With r2SCAN+rVV10, we obtain for CdRa2As2 in Cmc2_1, No. 36 a Cd–As nearest-neighbor distance of 2.77 Å and a Ra–As nearest-neighbor distance of 3.27 Å.
Calculations on VEuSiO5 in P-1, No. 2 with HSE06 yield a largest absolute integrated magnetization in any Eu atomic sphere of 6.28 Bohr magnetons and a largest absolute integrated magnetization in any V atomic sphere of 1.39 Bohr magnetons.
With r2SCAN+rVV10, we obtain for Ta3Se2 in Aem2 an electron effective mass for density of states calculations of 1.8 m₀, an effective DOS Nc (T = 300 K) of 5.8e+19 per cm³, an energy distance from the lowest conduction band to the next of 0.02 eV, a mh* of 0.77 m₀, a density-of-states mass md* for holes of 1.9 m₀ and an effective density of states in the valence band at room temperature of 6.4e+19 per cm³.
Calculations on CoAl2 in P-62m with r2SCAN yield a mean Bader effective charge QB of Co of -3.28 e and a mean Bader effective charge QB of Al of 1.64 e.
With r2SCAN, we obtain for Y5Rh2Cu in I4/mcm a volume per atom of 24.1 Å³ per atom.
Calculations on C9H6N6 in P-1, No. 2 with r2SCAN+rVV10 yield an electron effective mass for density of states calculations of 6.8 m₀, an effective DOS Nc (T = 300 K) of 4.4e+20 per cm³, an energy distance from the lowest conduction band to the next of 0.12 eV, a mh* of 1.9 m₀, a density-of-states mass md* for holes of 2.1 m₀ and an effective density of states in the valence band at room temperature of 7.6e+19 per cm³.
With r2SCAN, we obtain for CaPt3In6 in P21/m a volume per atom of 21.9 Å³ per atom.
Calculations on Gd2PIBr in P3m1 with r2SCAN+rVV10 yield a total DOS at the Fermi energy calculated with SOC of 0.27 per eV per atom.
Calculations on Zn3Pt4Ni in I4/mmm, No. 139 with r2SCAN yield a Ni–Pt nearest-neighbor distance of 2.64 Å and a Pt–Zn nearest-neighbor distance of 2.64 Å.
With r2SCAN, we obtain for InCa6O8 in Fm-3m, No. 225 a magnetization M of 0.07 μ_B/atom.
Calculations on Zn3ZrSc2 in P4/mmm, No. 123 with r2SCAN yield a G of 50.0 GPa, an elastic modulus of 127 GPa, a Poisson's coefficient ν of 0.27, a ρ of 5.67 g/cm3, an inverse volume compressibility of 91.5 GPa and a universal anisotropy of 1.5.
Calculations on V5Ti in P-1, No. 2 with r2SCAN yield a principal component of the electric field gradient at the titanium site of 6.81 ×10²¹ V/m², an asymmetry parameter of the electric field gradient at Ti of 0.07, an unsigned quadrupole coupling constant (QCC) of Ti of 40.6 MHz and a position of the highest-frequency peak in the titanium NQR spectrum of 8.71 MHz.